Computed values

Within r²SCAN+rVV10, Co2VTe2 in Pnma is found to have an exfoliation energy of 24.42 meV Å⁻².
Within r²SCAN+rVV10, 1T-tin disulfide is found to have an exfoliation energy of 16.1 meV Å⁻².